First-principles data

## Li2Ca4SbAsO2 (P4/mmm, No. 123)
r2SCAN+rVV10 results
magnetic moment: 0.00 μB per atom

## AuScO2 (R-3m, No. 166), wavelength: 193
DFT-HSE06 results
refractive index at 193 nm on HSE06's bands: 1.76
birefringence at 193 nm on HSE06's bands: 0.760

## Tl2LaBr5 (Pnma, No. 62), (100) surface
r2SCAN+rVV10 results
surface energy: 0.26 J/m²

## KGa5SnP6 (R3m, No. 160)
DFT-HSE06 results
calculated least direct gap: 1.21 eV
density: 3.96 g/cm³
energy above competing phases: 25 meV/atom